Computed values

When Ga2PoSe4 (I4/m) is calculated with r2SCAN+rVV10, the electron mass (in the ab plane) is 0.25 m_e and the electron mass (along c) is 0.35 m_e.
When C6H10N4O4 (P-1, triclinic) is calculated with r2SCAN+rVV10, the electron mass (at 5° from the normal to the bc plane) is 1.3 m_e and the electron mass (at 2° from b) is 2.0 m_e.
We ran r2SCAN+rVV10 on C4H2ClN3O2 (Pna21) and found that its electron mass (along c) is 2.6 m_e and its electron mass (along a) is 3.2 m_e.
We ran r²SCAN on Hf2N2S (P63/mmc, hexagonal) and found that its electron mass (in the ab plane) is 0.37 m_e and its electron mass (along c) is 0.80 m_e.
When BiSc2NpO8 (Cmmm) is calculated with r²SCAN, the electron mass (along b) is 0.18 m_e, the electron mass (along a) is 46 m_e and the electron mass (along c) is 49 m_e.
We ran r2SCAN+rVV10 on příbramite (copper antimony diselenide) (Pnma, orthorhombic) and found that its electron mass (along a) is 0.35 m_e, its electron mass (along b) is 0.57 m_e and its electron mass (along c) is 0.73 m_e.
When RbCoRhS3 (P21/m, monoclinic) is calculated with r²SCAN, the electron mass (at 4° from [101]) is 2.1 m_e, the electron mass (along b) is 8.4 m_e and the electron mass (at 3° from [10−1]) is 20 m_e.
We ran r2SCAN+rVV10 on Sr2PrPaBi4 (P2/m) and found that its electron mass (along b) is 1.3 m_e, its electron mass (at 9° from [101]) is 1.8 m_e and its electron mass (at 10° from [10−1]) is 6.7 m_e.
We ran r2SCAN+rVV10 on RbTlI2 (P4/mmm, tetragonal) and found that its electron mass (in the ab plane) is 0.26 m_e and its electron mass (along c) is 0.27 m_e.
We ran r2SCAN+U+rVV10 on NiRh2F12 (P-1, triclinic) and found that its electron mass (at 4° from b) is 24 m_e and its electron mass (at 8° from the normal to the bc plane) is 45 m_e.
When C3H6N2O4 (P21/c, monoclinic) is calculated with r2SCAN+rVV10, the electron mass (along c) is 3.6 m_e and the electron mass (along b) is 11 m_e.
We ran r²SCAN on K3IO5 (P4/nmm) and found that its electron mass (in the ab plane) is 0.67 m_e and its electron mass (along c) is 1.0 m_e.
When CsHI (Immm) is calculated with r2SCAN+rVV10, the electron mass (along a) is 0.53 m_e, the electron mass (along b) is 0.92 m_e and the electron mass (along c) is 1.5 m_e.
We ran r²SCAN on Al3BC (P63/mmc, hexagonal) and found that its electron mass (in the ab plane) is 0.23 m_e and its electron mass (along c) is 0.46 m_e.
We ran r2SCAN+rVV10 on C8H16Br4S2Te (P21/c, monoclinic) and found that its electron mass (along b) is 2.4 m_e and its electron mass (along a) is 15 m_e.
We ran r²SCAN on Tl4NpO5 (I4/m) and found that its electron mass (in the ab plane) is 11 m_e and its electron mass (along c) is 1.6 m_e.